Calculated properties

* cubic Al12W (Im-3), Pb replacing Al (Pb_Al), 1 in 24: r²SCAN (remark: doubtful) substitution energy 1.33 eV
* tetragonal yttrium tetraboride (YB4) (P4/mbm), Al replacing B (Al_B) (site 1 of 3), 1 in 32: LDA (remark: doubtful: it includes the strain energy of another functional's geometry) substitution energy 5.32 eV